Calculated properties

Calculations on Ti on Hf's site next to interstitial H in HfO2 in Pca21 (charge +2, spin 1/2, about C1 symmetry, nucleus: O with 1 Ti at 2.07 Å, 2 Hf at 2.16 to 2.31 Å and 1 O at 2.23 Å, with the most spin) with DD-PBE0 on HSE06 geometries (remark: the electron may be partly the host's own) yield a Fermi contact hyperfine coupling a_iso of ¹⁷O of -57.3 MHz, an A_dip(¹⁷O) (A∥ = A_iso + 2A_dip) of -82.5 MHz, a ¹⁷O CQ of -7.25 MHz and an atomic spin population (Voronoi partitioning) of 0.520 electrons.